First-principles data

At the DD-PBE0 on HSE06 geometries level, Au on Si's site next to In on Si's site in diamond cubic Si in Fd-3m (charge 0, spin 1, about C3v symmetry, nucleus: Si with 4 Si at 2.34 to 2.36 Å, 3.93 Å from the atom with the most spin, mean of 6 alike) (remark: the ground state is unsure) shows a Voronoi spin population of the atom of 0.034 electrons.

According to r²SCAN+rVV10, the etch step ClF3(g) → ClF2 (near the surface, with no covalent bond to it) + F (on 1 Se), where the ClF2 is held as an anion (ClF3 breaking its Cl-F bond) on monolayer MoSe2 (1.51 nm² cell) has a scissile F–Cl bond length in the transition structure of 1.82 Å.

According to PBE0-D3(BJ) on r²SCAN+rVV10 geometries, the reaction Si-OH + CH3OH → Si-OCH3 + H2O of one molecule with one Si-OH bond in amorphous SiO2 (OH/Si = 1/6, modeled as Si36O75H6) (at one 1.61 Å bond picked for a low transition state, with the attacked Si bonded to 4 O, and the leaving O to 1 H and 1 Si at an angle of 121° to the bond) (remark: barely checked against measurements; the glass is a bond-switching model; probably about 0.2 eV too low, to judge by coupled cluster on molecules; the highest of 2 saddles) has a transition-state energy above the molecule's lowest state beside the bond of 1.21 eV.

According to r²SCAN on HSE06 geometries, a Ca dopant on an Al site (CaAl) in alpha-Al2O3 (charge 0, spin 1/2, about C1 symmetry, nucleus: Ca with 6 O at 2.08 to 2.31 Å, part of the defect, 2.15 Å from the atom with the most spin) has a calcium-43 NQCC of -4.97 MHz and a Voronoi spin population of the atom of 0.014 electrons.